At the GGA-PBEsol level, N at the Σ9 (111)/(-1-15)[1-10] asymmetric tilt grain boundary in fcc Cu (solute coverage of 1.0 nm⁻²) (remark: the same calculation in r2SCAN missed its lab check; a lower structure may exist) shows a segregation energy from its most stable site in bulk Cu (negative if bound) (most stable site) of -0.50 eV.

According to GGA-PBEsol, Pt diffusion along the coincidence interface of Cu(111) with Ti-terminated TiN(111) (matched at 4:3 surface cells, rotated by 30°, TiN strained by -2.4% and -2.4%) (remark: the same calculation in r2SCAN missed its lab check; an idealized interface) has a segregation energy from its most stable site in bulk Cu (negative if bound) of -0.48 eV.

According to r²SCAN, interface diffusion of Ta along the Cu(111)‖3C-SiC(111) coincidence interface (Si-terminated 3C-SiC) (13:9 coincidence cell, rotation angle 13.9°, SiC strained by -1.4% and -1.4%) (remark: this method missed its lab check; an idealized interface) has a segregation energy from its most stable site in bulk Cu (negative if bound) of -1.07 eV.